When the reaction (CH3)2NNH2* → CH3N(CH3)NH* + H* on N/Ti-terminated TiN(100) is calculated with r²SCAN+rVV10//rev-vdW-DF2 (remark: not checked against measurements), the energy of reaction with all species adsorbed separately is 0.08 eV.
We ran HSE06 on r²SCAN geometries on a Zn atom (bonded to 4 O; 2.26 Å from the defect) at interstitial H (charge -1; as a hydroxyl; nearest metals Zn at 2.3 Å, Zn at 2.6 Å, Zn at 2.6 Å, In at 2.7 Å and Ga at 3.0 Å) in amorphous In-Ga-Zn oxide (In:Ga:Zn = 5:1:3) (remark: such values missed their lab check; a learned potential made the glass; it may ionize in a larger cell; metals trap two of the electrons, and in HSE06 such forms are almost never as stable as charge +1) and found that its ⁶⁷Zn quadrupolar coupling constant C_Q is -28.7 MHz.
We ran scalar-relativistic Hartree-Fock on a two-atom system of uncharged Br and Sn in free space (lowest potential curve found, separated-atom asymptote set to zero) (remark: not checked against measurements) and found that its pair interaction energy at an interatomic distance of 1.3 Å is 60.35 eV, its pair interaction energy at an interatomic distance of 1.4 Å is 40.58 eV, its pair interaction energy at an interatomic distance of 1.5 Å is 26.92 eV, its pair interaction energy at an interatomic distance of 1.6 Å is 17.39 eV, its pair interaction energy at an interatomic distance of 1.8 Å is 6.163 eV and its pair interaction energy at an interatomic distance of 2 Å is 0.906 eV.
We ran rev-vdW-DF2 with spin-orbit coupling on an antiparallel bilayer of WS2 on MoS2 in AbA CbC stacking (sites lettered from the bottom, anions in capitals, strained to a common lattice, doped by two symmetric gates, carriers at 300 K, atoms held fixed, steps are vacuum above minus below, each extrapolated to the plane midway between the outermost atoms) (remark: the same calculation in r2SCAN+rVV10 missed its lab check) and found that its potential step at a hole density of 3×10¹³ cm⁻² is 84.1 mV, its potential step at a hole density of 1×10¹³ cm⁻² is 52.2 mV, its potential step at a hole density of 0.3×10¹³ cm⁻² is 39.1 mV, its potential step at charge neutrality is 33.1 mV, its Δφ (0.3×10¹³ electrons/cm²) is 57.9 mV and its Δφ (1×10¹³ electrons/cm²) is 101.6 mV.
We ran HSEsol on Y on Zr's site in ZrSiO4 in I41/amd (in its lowest form at each charge) (remark: the supercell may bias an open shell's anisotropy; not checked against measurements) and found that its dE_f/dε_∥ ((001) biaxial strain, tension positive, charge state +1, EF = E_VBM) is -148 meV/%, its rate of change of the formation energy with uniaxial-stress tensile strain along [100], q = +1, Fermi energy at the valence band edge, lowest value over orientations is -72 meV/% and its max ∂E_form/∂ε for [100] uniaxial stress, tension positive, maximum taken over orientations, charge state q = +1, εF = VBM is -68 meV/%.
When the oxygen self-interstitial neighboring a substitutional silicon impurity at the gallium site in InGaZnO₄ (indium gallium zinc oxide) in #10 (Ga and Zn ordered in rows, charge +1, on the O site with 1 Ga at 1.94 Å and 3 In at 2.21 to 2.23 Å, atom: O with 1 O at 1.44 Å, 1 Si at 1.76 Å and 1 In at 2.26 Å, part of the defect) is calculated with r²SCAN, the ground-state q_Bader(O) is -0.83 e.
We ran ωB97M-V//r²SCAN+rVV10 on N₂O on a suspended single layer of MoS₂ (not dissociated, surface concentration 0.72E14 cm-2) (remark: not checked against measurements) and found that its binding energy to the surface (negative if bound) is -0.20 eV.
We ran r²SCAN-D4//PBE0-D3(BJ) on the gas-phase reaction SiH(NMe2)3 → Si(NMe2)2 + HNMe2 (remark: not checked against measurements) and found that its enthalpy of reaction at 298 K is 202.4 kJ/mol.
We ran harmonic transition-state theory on r²SCAN+rVV10//rev-vdW-DF2 on the elementary step CH₃C(CH)CH₂* → CH₂C(CH)CH₂* + H* at the Al/Ir-terminated (110) surface of IrAl (remark: the same calculation in rev-vdW-DF2 missed its lab check on barriers) and found that its log10(k1/s⁻¹), forward step, T = 200 °C is 4.7, its log10(k1/s⁻¹), forward step, T = 300 °C is 6.0, its log10(k1/s⁻¹), forward step, T = 400 °C is 7.0 and its 300 °C reverse rate constant per site at unit coverages, log10(k/s⁻¹) is 7.3.
We ran r²SCAN+rVV10 on the reaction N-H* + Ru(chd)(CO)3 → N-Ru(CO)3(chd·H)* (with further changes of bonds; Ru(chd)(CO)3 = tricarbonyl(1,3-cyclohexadiene)ruthenium) on AlN(0001) slab in which three of every four top aluminum atoms carry NH₂ and the fourth carries NH₃ (surface cell area 1.00 nm²) (remark: not checked against measurements; includes a surface proton's move; other bonds change too; the polar slab has an unscreened field) and found that its ΔE_rxn (separated reactants → adsorbed products) is 1.30 eV.
When a vacancy of Si in diamond cubic Si in Fd-3m (net spin 1 μB at charge +1 and 0 μB at charge 0) is calculated with HISS (remark: the spin is unsure; a lower electronic state was found; may be wrong, to judge by measurements; such values missed their lab check), the vertical emission energy for radiative electron capture at charge state +1 is 0.28 eV and the Franck-Condon photoionization energy for hole release from charge +1 is 1.13 eV.
We ran ωB97M-V//ωB97X-D3(BJ) on the product complex for the gas-phase ligand-exchange reaction HfF₄ + Al(CH₃)₂Cl → HfClF₃ + Al(CH₃)₂F (spin singlet) (remark: not checked against measurements) and found that its ΔH_298 with respect to the isolated reactants is -147.7 kJ/mol.
When Ta diffusion along the [12̄10] symmetric tilt boundary with a (101̄1) boundary plane in hcp Ru is calculated with GGA-PBEsol (remark: the same calculation in r2SCAN missed its lab check), the Arrhenius activation energy for diffusion along [12̄10], including any point-defect formation term is 4.10 eV, the Arrhenius activation energy for diffusion along [101̄2̄], including any point-defect formation term is 4.84 eV, the minimum activation energy over directions, referenced to bulk diffusion is -1.26 eV and the Qgb − Qv + E_seg (minimum over directions, E_seg < 0 for segregation) is -1.66 eV.
We ran transition-state theory on HSE06-D3(BJ)//r²SCAN+rVV10 on the reaction O-H* + hexyne → O-(hexyne·H)* (hexyne = 3-hexyne) on amorphous SiO₂ film surface with an areal OH density of 4.1/nm² (surface cell area 1.45 nm², p = 10 Pa) (remark: r2SCAN+rVV10 missed its lab check on sticking probabilities; one patch of a glass that a learned potential made; the slab has a lower form) and found that its Ea(from adsorbed state, 250 °C) in the Arrhenius rate law is 1.66 eV, its log10 of the first-order rate constant for reaction of the adsorbed species, in s⁻¹, at 250 °C is -5.0, its base-10 logarithm of the reverse rate coefficient in s⁻¹ at 250 °C is -9.4 and its log10 γ (γ = reaction probability per collision) at 250 °C is -13.6.
We ran RPBE on a single Cu adatom on 1 ML pseudomorphic Pd/W(110) (remark: the same calculation in r2SCAN+rVV10 missed its lab check on metal adatoms; the added element's arrangement is assumed) and found that its adsorption energy referenced to the isolated gas-phase atom (negative if bound) is -2.308 eV.
We ran scalar-relativistic Hartree-Fock on a two-atom system of uncharged S and Ni in free space (lowest potential curve found, separated-atom asymptote set to zero) (remark: not checked against measurements) and found that its pair interaction energy at an interatomic distance of 0.5 Å is 860.6 eV, its pair interaction energy at an interatomic distance of 0.6 Å is 496.5 eV, its pair interaction energy at an interatomic distance of 0.7 Å is 278.2 eV, its pair interaction energy at an interatomic distance of 0.8 Å is 157.2 eV, its pair interaction energy at an interatomic distance of 0.9 Å is 93.19 eV and its pair interaction energy at an interatomic distance of 1 Å is 58.16 eV.
When Hf₀.₅Zr₀.₅O₂ with the tetragonal P42/nmc structure (film constrained in plane to the (001) net of the polar phase, biaxially strained by -1%, own lowest-energy orientation, alloy modeled by one Hf₁₆Zr₁₆O₆₄ SQS) is calculated with HSE06 on r²SCAN+rVV10 geometries (remark: not checked against measurements), the E_HOMO − E_HOMO(polar Pca2_1 film), anion-aligned is -0.16 eV and the conduction-band-minimum shift from the polar Pca21 film's value, anion-aligned is 0.06 eV.
We ran transition-state theory on optB88-vdW//r²SCAN+rVV10 (no better than guessing on published processes) on the initial uptake of RuO4 after the inhibitor trimethoxy(propyl)silane (100 Pa; a layer with a one-molecule gap in each cell wherever it stays) on bare TiN(100) versus amorphous SiO2 with 4.1 OH per nm² (precursor at 10 Pa) (remark: r2SCAN+rVV10 missed its lab check on sticking probabilities; first steps on ideal surfaces, not a film's selectivity; one patch of a glass that a learned potential made; the slab has a lower form; this approach missed its lab check on selectivity; uptake on TiN(100) may be too high) and found that its log10 of the uptake rate ratio, TiN(100) versus SiO₂, 250 °C is 6.1 and its log10 of the uptake rate ratio, TiN(100) versus SiO₂, 350 °C is 5.8.
We ran CCSD(T)-corrected RPA+rSE//r²SCAN+rVV10 on RuCp2 adsorbed on β-Si3N4(0001) with 6.0 NH2 and 6.0 NH per nm² (not dissociated, surface concentration 0.67E14 cm-2) (remark: not checked against measurements; the cluster correction is less sure than usual) and found that its binding energy to the surface (negative if bound) is -0.47 eV.
We ran ωB97M-V//ωB97X-D3(BJ) on the gas-phase dissociative electron attachment e⁻ + ZnCl(acac) → ZnCl⁻ + acac (acac: acetylacetonato) (remark: not checked against measurements) and found that its 0 K thermochemical limit for the reaction is 1.98 eV.
When the reaction of Si(OH)₃-NH₂ (Si3N4 cluster model) with two HF in water to break the Si–N bond (3 more waters included explicitly, 1 mol dm⁻³ etchant with its components already associated, proceeds associatively) is calculated with ωB97M-V/C-PCM//B3LYP-D4 (remark: this method missed its lab check), the Gibbs free energy of the reactant complex relative to the separated reactants at 25 °C is -9.7 kJ/mol, the relative Gibbs energy of TS1 (Si-F bond forming and H transfer, 25 °C, separated reactants taken as zero) is -2.3 kJ/mol, the ΔG(INT) vs. separated reactants (adduct, 25 °C) is -44.8 kJ/mol, the Gibbs free energy change ΔG on going from the separated reactants to the second TS (Si–N scission) at 25 °C is -30.7 kJ/mol and the Gibbs free energy of the product complex relative to the separated reactants at 25 °C is -76.1 kJ/mol.
When an O atom (bonded to 4 Ga; 3.13 Å from the defect) at an O vacancy holding one H (charge -1; as H on metal; the missing O was bonded to 3 Ga; nearest metals Ga at 1.3 Å, Ga at 2.0 Å, Ga at 2.4 Å, Ga at 3.0 Å and Ga at 3.5 Å) in amorphous oxide of Ga and Zn in the atomic ratio 5:1 is calculated with r²SCAN (remark: such values missed their lab check; a learned potential made the glass; metals trap two of the electrons, and in HSE06 such forms are almost never as stable as charge +1), the electric quadrupole coupling constant C_Q of the O-17 nucleus is 2.36 MHz and the asymmetry parameter η of the electric field gradient tensor is 0.22.
We ran DD-PBE0 on HSE06 geometries on an interstitial hydrogen atom neighboring an interstitial hydrogen atom in monoclinic hafnium(IV) oxide (charge -1, spin 1/2, about Ci symmetry, nucleus: Hf with 7 O at 2.04 to 2.25 Å, 4.39 Å from the atom with the most spin, mean of 2 alike) (remark: this charge is never the stable one) and found that its ∫(ρ↑ − ρ↓) dV over the atom's Voronoi cell is 0.008 electrons.
We ran r²SCAN+rVV10 on initially unpassivated iridium (111) surface with fluorine adsorbed to an areal density of 3.9 atoms/nm² (0.76 nm² supercell) and found that its N_broken (back bonds, per cell) is 0.0.